Computed values

hexagonal Al5C3N [P63/mmc, no. 194]
functional: Boltzmann equation in r²SCAN
fractional contribution of intermode tunnelling to κ_ph at T = 300 K from the phonon Boltzmann equation in r2SCAN: 4.08 %
κ_L anisotropy (max/min) at 300 K from the r²SCAN phonon BTE: 1.06
minimum over directions of the lattice thermal conductivity κ_l at 300 K from r2SCAN Boltzmann transport: 15.15 W m-1 K-1
mean relative phonon linewidth at 300 K (BTE, r2SCAN): 1.97 %
orientation-averaged phonon thermal conductivity at 300 K from r²SCAN Boltzmann transport calculations: 15.76 W m-1 K-1

tetragonal ordered MgTe0.8S0.2 [I-4m2, no. 119]
functional: Boltzmann equation in r²SCAN+rVV10
fractional contribution of intermode tunnelling to κ_ph at T = 300 K from the phonon Boltzmann equation in r2SCAN: 1.29 %
κ_L anisotropy (max/min) at 300 K from the r²SCAN phonon BTE: 1.54
minimum over directions of the lattice thermal conductivity κ_l at 300 K from r2SCAN Boltzmann transport: 5.59 W m-1 K-1
mean relative phonon linewidth at 300 K (BTE, r2SCAN): 0.91 %
r²SCAN+rVV10 κ_l,avg at T = 300 K: 7.6 W m-1 K-1

tetragonal ordered InSb0.5P0.5 [I-42d, no. 122]
functional: Boltzmann equation in r²SCAN+rVV10
fractional contribution of intermode tunnelling to κ_ph at T = 300 K from the phonon Boltzmann equation in r2SCAN: 0.90 %
κ_L anisotropy (max/min) at 300 K from the r²SCAN phonon BTE: 1.06
minimum over directions of the lattice thermal conductivity κ_l at 300 K from r2SCAN Boltzmann transport: 12.81 W m-1 K-1
mean relative phonon linewidth at 300 K (BTE, r2SCAN): 0.71 %
orientation-averaged phonon thermal conductivity at 300 K from r²SCAN Boltzmann transport calculations: 13.32 W m-1 K-1

GaAlGeSiAs2 [P3m1]
functional: Boltzmann equation in r²SCAN
fractional contribution of intermode tunnelling to κ_ph at T = 300 K from the phonon Boltzmann equation in r2SCAN: 0.41 %
κ_L anisotropy (max/min) at 300 K from the r²SCAN phonon BTE: 1.57
minimum over directions of the lattice thermal conductivity κ_l at 300 K from r2SCAN Boltzmann transport: 31.82 W m-1 K-1
mean relative phonon linewidth at 300 K (BTE, r2SCAN): 0.30 %
lattice thermal conductivity (κ_xx + κ_yy + κ_zz)/3 at 300 K in r2SCAN: 43.8 W m-1 K-1

BeGeN2 [Pmc21]
functional: Boltzmann equation in r²SCAN+rVV10
fractional contribution of intermode tunnelling to κ_ph at T = 300 K from the phonon Boltzmann equation in r2SCAN: 0.00 %
κ_L anisotropy (max/min) at 300 K from the r²SCAN phonon BTE: 1.93
minimum over directions of the lattice thermal conductivity κ_l at 300 K from r2SCAN Boltzmann transport: 69.71 W m-1 K-1
mean relative phonon linewidth at 300 K (BTE, r2SCAN): 0.20 %
r²SCAN+rVV10 κ_l,avg at T = 300 K: 92.3 W m-1 K-1

orthorhombic SrO3 (strontium oxide) [Aea2, no. 41]
functional: Boltzmann equation in r²SCAN
fractional contribution of intermode tunnelling to κ_ph at T = 300 K from the phonon Boltzmann equation in r2SCAN: 11.37 %
κ_L anisotropy (max/min) at 300 K from the r²SCAN phonon BTE: 1.20
minimum over directions of the lattice thermal conductivity κ_l at 300 K from r2SCAN Boltzmann transport: 2.20 W m-1 K-1
mean relative phonon linewidth at 300 K (BTE, r2SCAN): 7.72 %
lattice thermal conductivity (κ_xx + κ_yy + κ_zz)/3 at 300 K in r2SCAN: 2.45 W m-1 K-1

indium beta-alumina (InAl11O17)
functional: Boltzmann equation in r²SCAN
fractional contribution of intermode tunnelling to κ_ph at T = 300 K from the phonon Boltzmann equation in r2SCAN: 14.43 %
mean relative phonon linewidth at 300 K (BTE, r2SCAN): 1.81 %

monoclinic V2O5 (vanadium oxide) [C2/m, no. 12]
functional: Boltzmann equation in r²SCAN+rVV10
fractional contribution of intermode tunnelling to κ_ph at T = 300 K from the phonon Boltzmann equation in r2SCAN: 4.00 %
κ_L anisotropy (max/min) at 300 K from the r²SCAN phonon BTE: 2.98
minimum over directions of the lattice thermal conductivity κ_l at 300 K from r2SCAN Boltzmann transport: 3.94 W m-1 K-1
mean relative phonon linewidth at 300 K (BTE, r2SCAN): 2.50 %
orientation-averaged phonon thermal conductivity at 300 K from r²SCAN Boltzmann transport calculations: 7.46 W m-1 K-1
experiment: V2O5 (Pmmn): thermal conductivity 4.4 W/(m K) (298 K)

tetragonal Al4GeO8 [P42/nnm, no. 134]
functional: Boltzmann equation in r²SCAN
fractional contribution of intermode tunnelling to κ_ph at T = 300 K from the phonon Boltzmann equation in r2SCAN: 1.94 %
κ_L anisotropy (max/min) at 300 K from the r²SCAN phonon BTE: 1.07
smallest principal value of the lattice thermal conductivity tensor at 300 K calculated with the r²SCAN functional: 30.6 W m-1 K-1
mean relative phonon linewidth at 300 K (BTE, r2SCAN): 0.64 %
orientation-averaged phonon thermal conductivity at 300 K from r²SCAN Boltzmann transport calculations: 32.07 W m-1 K-1

tetragonal La2MoO6 (lanthanum molybdenum oxide) [I41/acd, no. 142]
functional: Boltzmann equation in r²SCAN
fractional contribution of intermode tunnelling to κ_ph at T = 300 K from the phonon Boltzmann equation in r2SCAN: 17.79 %
κ_L anisotropy (max/min) at 300 K from the r²SCAN phonon BTE: 1.43
minimum over directions of the lattice thermal conductivity κ_l at 300 K from r2SCAN Boltzmann transport: 2.41 W m-1 K-1
mean relative phonon linewidth at 300 K (BTE, r2SCAN): 3.05 %
orientation-averaged phonon thermal conductivity at 300 K from r²SCAN Boltzmann transport calculations: 3.10 W m-1 K-1

tetragonal Cu4CdZnSn2S8 [P-42m, no. 111]
functional: Boltzmann equation in r²SCAN
fractional contribution of intermode tunnelling to κ_ph at T = 300 K from the phonon Boltzmann equation in r2SCAN: 3.16 %
κ_L anisotropy (max/min) at 300 K from the r²SCAN phonon BTE: 1.27
minimum over directions of the lattice thermal conductivity κ_l at 300 K from r2SCAN Boltzmann transport: 5.84 W m-1 K-1
mean relative phonon linewidth at 300 K (BTE, r2SCAN): 2.03 %
orientation-averaged phonon thermal conductivity at 300 K from r²SCAN Boltzmann transport calculations: 6.89 W m-1 K-1

triclinic ordered Ga0.5Al1.5O3 [P-1, no. 2]
functional: Boltzmann equation in r²SCAN
fractional contribution of intermode tunnelling to κ_ph at T = 300 K from the phonon Boltzmann equation in r2SCAN: 2.59 %
κ_L anisotropy (max/min) at 300 K from the r²SCAN phonon BTE: 1.26
minimum over directions of the lattice thermal conductivity κ_l at 300 K from r2SCAN Boltzmann transport: 19.35 W m-1 K-1
mean relative phonon linewidth at 300 K (BTE, r2SCAN): 0.82 %
orientation-averaged phonon thermal conductivity at 300 K from r²SCAN Boltzmann transport calculations: 22.18 W m-1 K-1
r2SCAN orientationally averaged lattice thermal conductivity κ_lat for 20 nm grains at 300 K: 6.7 W m-1 K-1